Calculations on 1T-ZrS$_2$ (carriers: electrons, per-atom: 0.1) with r2SCAN yield a superconducting temperature with 0.1 electrons per atom in r2SCAN of 0.7 K, a superconducting temperature by anisotropic theory with 0.1 electrons per atom in r2SCAN of 0.8 K, an electron-phonon coupling λ with 0.1 electrons per atom in r2SCAN of 0.39 and a logarithmic mean energy of the phonons that couple with 0.1 electrons per atom in r2SCAN of 18.7 meV.